- SrRhF₆(112̄0) (R3̄m), thickness t = 3.6 Å: HISS magnetic moment per atom 0.12 μB/atom
- NbGa5Se9 (P1), far pair: PBEsol0 (remark: doubtful: it includes the strain energy of another functional's geometry) E(pair) − E(isolated defects) -0.047 eV
- Sc₂Ga₂GeO₈ (C2/m), neutral Sc interstitial, supercell size: 26 atoms: r²SCAN+D3(BJ)-ATM calculated max. energy gap near EF 1.529 eV, calculated energy of the lowest unoccupied state relative to the highest occupied state 0.428 eV
- Mg₂ScPd (Cmcm), Ti substituting for Sc, 1/6 substitution: optB86b-vdW (remark: doubtful: it includes the strain energy of another functional's geometry) substitutional energy 1.17 eV
- BaPbAl₄O₈ (Pm): DFT-LDA directionally averaged hole effective mass (harmonic mean) 1.574 m0
- La₂Ni₂GeSi(112̄0) (P6̄m2), thickness t = 6.1 Å: DFT (PBEsol) N(E) within ~0.2 eV of EF 1.144 states/eV per atom
- In4S2Se3Te (Pm), sheet, 2 layers: HSE06+D3 (remark: doubtful) VBM depth below vacuum 6.22 eV
- Ga₃BNAs₃(010) (Cm), thickness t = 5.5 Å: r²SCAN+rVV10 VBM depth below vacuum 5.20 eV
- diindium pentatelluride (C2/m): HSE06+D3(BJ) calculated max. energy gap near EF 1.118 eV, calculated energy of the lowest unoccupied state relative to the highest occupied state 1.118 eV
- LiLuNiGe (F4̄3m), neutral Lu vacancy, 32 atoms per supercell, pure elements as reference: OFR2 (remark: doubtful: it includes the strain energy of another functional's geometry) E_f 0.31 eV
- MgPt₂In, film with its surfaces parallel to the (100) planes, t_film ≈ 8 Å, surface ∥ parent {110}_tet: vdW-DF2 (remark: doubtful) N(E) within ~0.2 eV of EF 0.427 states/eV per atom
- Cs2PdS2 (Immm), Cl substituting for S, 1 in 14: WC calculated energy of the lowest unoccupied state relative to the highest occupied state 0.290 eV
- V15Pt (Pm-3m): optB88-vdW N(E) within ~0.4 eV of EF 1.367 states/eV per atom
- Au₅Ag₄Al(110) (P4/mmm), thickness t = 4.2 Å: r²SCAN+rVV10 (remark: doubtful: it includes the strain energy of another functional's geometry) surface energy γ 1.30 J m-2
- ZrAg2Sn (Fm-3m): DFT (PBEsol) mean atomic volume 19.2 Å3/atom
- In2AlAs2Sb (Cm): PET-OMAD-S (machine-learned potential) formation energy -0.20 eV atom⁻¹
- Fe3Ge (Fm-3m), Al substituting for Ge, 1 in 8: DFT (PBEsol) N(E) within ~0.4 eV of EF 0.912 states/eV per atom, spin polarization near the Fermi level -1.04 %, net magnetic moment of the simulation cell (spin only) 41.51 μB, largest local spin magnetic moment μ_spin 2.545 μB
- CsRbK₂Pt₂Te₄ (C2): r2SCAN meta-GGA (remark: doubtful) me* 0.47 m0
- GaSF (Pnnm), sheet, 3 layers: r2SCAN meta-GGA (remark: doubtful) directionally averaged hole effective mass (harmonic mean) 4.043 m0
- ordered Mg₀.₅Zn₀.₅Se (P3m1), Cl substituting for Se (next to 1 Mg and 3 Zn), 1/18 substitution: r2SCAN meta-GGA (remark: doubtful) substitutional energy 1.31 eV
- W₃ReSSe₇ (P1), vanadium substituting for W (next to 2 S and 4 Se), 1/6 substitution: optB88-vdW N(E) within ~0.4 eV of EF 0.298 states/eV per atom
- MgO2 (Pa-3), (110) surface, 3.4 Å film: mBEEF electron affinity χ 2.63 eV
- BaScAgS₂Se (Cmcm), Co substituting for Ag, 1/6 substitution: HSE06 hybrid DFT (remark: doubtful) calculated max. energy gap near EF 1.189 eV
- MgCd₅Hg₂Te₈ (Pm), neutral Te vacancy (site 5 of 8), supercell size: 32 atoms: DFT (PBEsol) N(E) within ~0.4 eV of EF 0.221 states/eV per atom